DFT results

Co4Pd3 in P3m1, Ir substituting for Co (site 2 of 8), 4.17% Ir / DFT (PBEsol) / DOS within ~0.4 eV of EF: 1.058 states/eV per atom / spin polarization near the Fermi level: -59.55 % / total spin moment per cell: 47.69 μ_B / largest local spin magnetic moment μ_spin: 1.969 μ_B